Calculated properties

1. the reaction HCOOH* → HCO* + OH* on Mo(110) precovered with 10.7 F per nm², 1.12 nm² cell: harmonic transition-state theory on r2SCAN+rVV10//rev-vdW-DF2 (remark: the same calculation in rev-vdW-DF2 missed its lab check on clean surfaces' barriers; the layer has a lower arrangement that the search missed; the barrier may be too high, as the path starts above the reactants' lowest state; the layer rearranges into a higher form than its reference, and a lower one may exist; any barrier to entering the layer is left out) log10 of the reactive uptake coefficient at 300 °C, excluding site blocking by the layer 0.0